First-principles data

With DFT (PBEsol), we obtain for YGaSc2Al2N6 (C2, monoclinic) (at 2 GPa) a CBM effective mass of 0.40 m_0.